DFT results

amorphous SiO₂ film surface with an areal OH density of 4.1/nm², H2 adsorbed on a full inhibitor layer of trimethoxy(phenyl)silane (bound by SiPh(OMe)3 + H* → SiC8H11O2* + CH4O; 2.1 per nm²), in-plane cell area 1.45 nm² by transition-state theory on optB88-vdW//r2SCAN+rVV10 (remark: r2SCAN+rVV10 missed its lab check on layers' densities and losses; one patch of a glass that a learned potential made; the slab has a lower form) -> log10 of the molecular desorption rate constant in s⁻¹ at 150 °C 12.3, log10 of the molecular desorption rate constant in s⁻¹ at 250 °C 12.2, log10 of the molecular desorption rate constant in s⁻¹ at 350 °C 12.2, log10 of the molecular desorption rate constant in s⁻¹ at 450 °C 12.1
(110) face of silicon in which every outermost atom carries one hydrogen atom, (dimethylamino)trimethylsilane adsorbed, in-plane cell area 1.25 nm² by transition-state theory on HSE06-D3(BJ)//r2SCAN+rVV10 (remark: not checked against measurements) -> log10 of the molecular desorption rate constant in s⁻¹ at 150 °C 11.7, log10 of the molecular desorption rate constant in s⁻¹ at 250 °C 12.7
a-Si₃N₄ slab terminated by NH₂ (4.3 nm⁻²) and NH (4.3 nm⁻²), tricarbonyl(trimethylenemethane)ruthenium adsorbed on a full inhibitor layer of dichlorodimethylsilane (bound by SiMe2Cl2 + H* → SiC2H6Cl* + HCl; 2.6 per nm²), in-plane cell area 1.16 nm² by transition-state theory on r2SCAN+rVV10 (remark: not checked against measurements; one patch of a glass that a learned potential made; the slab has a lower form; with estimated vibrations) -> log10 of the molecular desorption rate constant in s⁻¹ at 150 °C 12.4
bare W(110), HfCl4 adsorbed on a full inhibitor layer of 1-hexyne (bound by BuCCH → C6H9* + ½ H2; 5.4 per nm²), less one molecule per cell,, 1.48 nm² cell by transition-state theory on optB88-vdW//r2SCAN+rVV10 (remark: not checked against measurements; with estimated vibrations) -> log10 of the molecular desorption rate constant in s⁻¹ at 150 °C 11.9, log10 of the molecular desorption rate constant in s⁻¹ at 250 °C 12.8
bare Ru(0001), full inhibitor layer of C6H6 (bound by C6H6 → C6H6*), 1.57 nm² cell, 2.5 molecules per nm² by transition-state theory on rev-vdW-DF2//r2SCAN+rVV10 (remark: r2SCAN+rVV10 missed its lab check on layers' densities and losses) -> log10 of the molecular desorption rate constant in s⁻¹ at 150 °C -2.5, log10 of the molecular desorption rate constant in s⁻¹ at 250 °C 1.2, log10 of the molecular desorption rate constant in s⁻¹ at 350 °C 3.7, log10 of the molecular desorption rate constant in s⁻¹ at 450 °C 5.5
clean TiN(100), (2,4-dimethylpentadienyl)(ethylcyclopentadienyl)ruthenium adsorbed on a full inhibitor layer of pyridine (bound by pyridine → C5H4N* + ½ H2; 4.5 per nm²), in-plane cell area 1.78 nm² by transition-state theory on r2SCAN+rVV10 (remark: not checked against measurements; with estimated vibrations) -> log10 of the molecular desorption rate constant in s⁻¹ at 150 °C 12.6
amorphous Al₂O₃ film surface with an areal OH density of 7.2/nm², tricarbonyl(trimethylenemethane)ruthenium adsorbed on a full inhibitor layer of aniline (bound by aniline + OH* → C6H6N* + H2O; 4.5 per nm²), less one molecule per cell,, in-plane cell area 1.11 nm² by transition-state theory on ωB97M-V//r2SCAN+rVV10 (remark: not checked against measurements; one patch of a glass that a learned potential made; the slab has a lower form; with estimated vibrations) -> log10 of the molecular desorption rate constant in s⁻¹ at 150 °C 12.2